Calculated properties

Within PBEsol (partly with r2SCAN force constants) + T-matrix and Boltzmann transport, a substitutional Pd impurity at the Mg site in magnesium oxide (MgO) (space group Fm-3m) (+2 charge state, 1 × 10²⁰ defects per cm³, excluding phonon scattering by free carriers) (remark: the same calculation in r2SCAN missed its lab check on dopants that give free carriers) is found to have an average inverse relaxation time for phonon-defect scattering at 2 THz (mass term only) of 1.8 ns⁻¹, an average inverse relaxation time for phonon-defect scattering at 3 THz (mass term only) of 20 ns⁻¹, an average inverse relaxation time for phonon-defect scattering at 4 THz (mass term only) of 260 ns⁻¹, an average inverse relaxation time for phonon-defect scattering at 6 THz (mass term only) of 74 ns⁻¹, an average inverse relaxation time for phonon-defect scattering at 8 THz (mass term only) of 27 ns⁻¹ and an average inverse relaxation time for phonon-defect scattering at 12 THz (mass term only) of 19 ns⁻¹.
A substitutional Ni impurity at the Ga site in β-gallium oxide (space group C2/m) (octahedral Ga position, defect charge +1, N_defect = 1 x 10^20 cm^-3, carrier scattering of phonons omitted) was studied in HSE06 (partly with r2SCAN force constants) + T-matrix and Boltzmann transport (remark: the same calculation in r2SCAN missed its lab check on dopants that give free carriers; the change in the bonds probably reaches beyond the atoms calculated), where its average inverse relaxation time for phonon-defect scattering at 1.5 THz (mass term only) equals 0.011 ns⁻¹, its average inverse relaxation time for phonon-defect scattering at 2 THz (mass term only) equals 0.040 ns⁻¹, its average inverse relaxation time for phonon-defect scattering at 3 THz (mass term only) equals 0.21 ns⁻¹, its average inverse relaxation time for phonon-defect scattering at 4 THz (mass term only) equals 1.9 ns⁻¹ and its average inverse relaxation time for phonon-defect scattering at 6 THz (mass term only) equals 3.0 ns⁻¹.
Within HSE06 (partly with r2SCAN force constants) + T-matrix and Boltzmann transport, a substitutional Ca atom in carbon (C) (space group Fd-3m) (neutral defects at 1e20 cm⁻³) (remark: the same calculation in r2SCAN missed its lab check; rough, as its electronic state depends on the k-points) is found to have an average inverse relaxation time for phonon-defect scattering at 4 THz (mass term only) of 0.25 ns⁻¹, an average inverse relaxation time for phonon-defect scattering at 6 THz (mass term only) of 1.6 ns⁻¹, an average inverse relaxation time for phonon-defect scattering at 8 THz (mass term only) of 7.5 ns⁻¹, an average inverse relaxation time for phonon-defect scattering at 12 THz (mass term only) of 140 ns⁻¹, an average inverse relaxation time for phonon-defect scattering at 16 THz (mass term only) of 130 ns⁻¹ and an average inverse relaxation time for phonon-defect scattering at 24 THz (mass term only) of 69 ns⁻¹.
Within HSE06 (partly with r2SCAN force constants) + T-matrix and Boltzmann transport, a substitutional H impurity at the C site in 4H-silicon carbide (space group P6_3mc) (4H structure, H off-center at the quasicubic C site, 1×10²⁰ defects per cm³ in the -1 charge state, ignoring scattering by free carriers) (remark: the same calculation in r2SCAN missed its lab check on dopants that give free carriers; from a small supercell, whose images affect the defect strongly; rough, as an atom is too loosely held to be harmonic) is found to have an average inverse relaxation time for phonon-defect scattering at 2 THz (mass term only) of 0.010 ns⁻¹, an average inverse relaxation time for phonon-defect scattering at 3 THz (mass term only) of 0.052 ns⁻¹, an average inverse relaxation time for phonon-defect scattering at 4 THz (mass term only) of 0.16 ns⁻¹, an average inverse relaxation time for phonon-defect scattering at 6 THz (mass term only) of 0.80 ns⁻¹, an average inverse relaxation time for phonon-defect scattering at 8 THz (mass term only) of 2.7 ns⁻¹ and an average inverse relaxation time for phonon-defect scattering at 12 THz (mass term only) of 6.2 ns⁻¹.
Within PBEsol (partly with r2SCAN force constants) + T-matrix and Boltzmann transport, B on Si's site in beta-Si3N4 (space group P63/m) (neutral, 1 unpaired electron, 1e20 defects/cm³) (remark: the same calculation in r2SCAN missed its lab check; leaves out scattering by the defect's spin or reorientation; this method makes the pure crystal's conductivity far too high; sensitive to a small gap between the defect's levels) is found to have an average inverse relaxation time for phonon-defect scattering at 2 THz (mass term only) of 0.056 ns⁻¹, an average inverse relaxation time for phonon-defect scattering at 3 THz (mass term only) of 0.34 ns⁻¹, an average inverse relaxation time for phonon-defect scattering at 4 THz (mass term only) of 0.77 ns⁻¹, an average inverse relaxation time for phonon-defect scattering at 6 THz (mass term only) of 4.6 ns⁻¹, an average inverse relaxation time for phonon-defect scattering at 8 THz (mass term only) of 16 ns⁻¹ and an average inverse relaxation time for phonon-defect scattering at 12 THz (mass term only) of 25 ns⁻¹.